DFT results

RPBE//rev-vdW-DF2 predicts that cobalt adatom layer on the CoAl(110) surface exposing both aluminum and cobalt (0.91 nm² surface supercell) (remark: not checked against measurements; at best metastable in rev-vdW-DF2; may include the slab's own magnetism) has a mean energy of formation per adsorbate from Co(s) at 19.7 per nm² of 0.35 eV. optB88-vdW//rev-vdW-DF2 gives an overlayer of Ta atoms on ε-TaN(10-11) (N termination) (1.12 nm² surface supercell) (remark: not checked against measurements) a mean energy of formation per adsorbate from Ta(s) at 0.9 per nm² of 1.56 eV and a mean energy of formation per adsorbate from Ta(s) at 14.3 per nm² of 0.42 eV. RPBE//rev-vdW-DF2 gives an adlayer of ZrCp on Si-terminated ZrSi2(021) (axes c < a < b) (1.53 nm² cell) (remark: not checked against measurements) a ΔEf per adsorbate at 0.7 nm^-2 vs. Zr(s), CH4(g), H2(g), mean of 3.99 eV, a ΔEf per adsorbate at 1.3 nm^-2 vs. Zr(s), CH4(g), H2(g), mean of 4.02 eV, a ΔEf per adsorbate at 2.0 nm^-2 vs. Zr(s), CH4(g), H2(g), mean of 4.20 eV, a ΔEf per adsorbate at 2.6 nm^-2 vs. Zr(s), CH4(g), H2(g), mean of 4.51 eV, a ΔEf per adsorbate at 3.3 nm^-2 vs. Zr(s), CH4(g), H2(g), mean of 4.87 eV and a ΔEf per adsorbate at 3.9 nm^-2 vs. Zr(s), CH4(g), H2(g), mean of 5.20 eV. rev-vdW-DF2 gives Al(CH3)* on Ru(0001) (1.02 nm² surface supercell) (remark: not checked against measurements; at best metastable in rev-vdW-DF2; a forced packing, past saturation) a ΔEf per adsorbate at 12.8 nm^-2 vs. Al(s), CH4(g), H2(g), mean of -0.08 eV and a ΔEf per adsorbate at 13.8 nm^-2 vs. Al(s), CH4(g), H2(g), mean of 0.40 eV.